Calculated properties

cubic Ge5C3 (space group P-43m); r2SCAN meta-GGA; V/N: 14.5 Å^3/atom